1. C14H12CuN4O4 (space group C2/c): r²SCAN+rVV10 per-atom electron population of the occupied Cu(3d) states 9.3, occupied Cu 3d band center relative to the valence band maximum -2.24 eV, per-atom electron population of the occupied C(2p) states 2.7, occupied C 2p band center relative to the valence band maximum -5.47 eV, per-atom electron population of the occupied O(2p) states 4.7, occupied O 2p band center relative to the valence band maximum -3.71 eV
2. Nd₃Au₆Sn₅ (space group Pmmn, orthorhombic): r²SCAN per-atom electron population of the occupied Sn(5p) states 2.9, Sn 5p-band center vs. EF (occupied states) -3.24 eV